DFT results

Compound, System, Method, Remark, Result
the gas-phase dissociation ReO2Cl3⁻ → ReOCl3⁻ + O, -, ωB97M-V//ωB97X-D3(BJ), not checked against measurements; far from the other functionals, ΔE_diss(0 K) 5.43 eV
wurtzite GaN with Ca on 4.17% of the cation sites and Ta on 2.08% of the cation sites, "stress-free, one quasi-random Ga45Ca2TaN48 cell", r2SCAN+rVV10, this method missed its lab check, electronic dielectric constant in the basal plane 5.51; high-frequency dielectric constant parallel to the c axis 5.68
Ba-deficient perovskite BaTiO₃ with 1 Ba-site vacancy and 2 Ba-site La per 8 f.u., "lowest-energy config. found, stress = 0, SG Cm, pseudocubic a ≤ b ≤ c", PBEsol on r2SCAN+rVV10 geometries, this method missed its lab check, electronic contribution to the permittivity along a 6.30; b-axis optical permittivity 6.27; high-frequency dielectric constant along c 6.27
H₂S on an initially clean (100) surface of MgO, 0.71 intact molecules per nm², r2SCAN+rVV10, "at best metastable, as a reacted form is lower in r2SCAN+rVV10", "energy cost of deforming the surface to its adsorbed geometry 0.06 eV; adsorbate distortion energy 0.06 eV; interaction term of the adsorption energy, with adsorbate and surface in their deformed geometries -0.51 eV; nonlocal dispersion contribution to the adsorption energy -0.13 eV; ZPE change on adsorption 0.04 eV; highest adsorbate harmonic frequency 2687 cm^-1"
Ce-doped polar orthorhombic HfO₂ (Pca2₁) with Ce on 12.5% of cation sites, "stress-free boundary conditions, one quasirandom Hf₂₈Ce₄O₆₄ simulation cell, whole-cell polarization switching that swaps polar and spacer layers", r2SCAN+rVV10, not checked against measurements; another path to the same state is lower, switching barrier E_b 81.2 meV per formula unit
product complex of the gas-phase reaction Hf(N(CH3)2)3Cp + Si(NH2)4 → Hf(NHSi(NH2)3)(N(CH3)2)2Cp + HN(CH3)2, singlet; second reactant: a molecular model of an amino group; surface modeled: silicon nitride, ωB97M-V//ωB97X-D3(BJ), not checked against measurements, "H(298 K) − ΣH(free reactants, 298 K) -63.6 kJ/mol"
reaction NiCl2* + Si* → NiCl* + SiCl* on Ni/Si-terminated NiSi(111), -, RPBE//rev-vdW-DF2, -, activation energy relative to the separately adsorbed reactants 0.49 eV
gas-phase reaction TiCpH(OMe)2 → TiCp(OMe) + MeOH, -, CCSD(T)//PBE0-D3(BJ), not checked against measurements, reaction enthalpy at 298 K 250.9 kJ/mol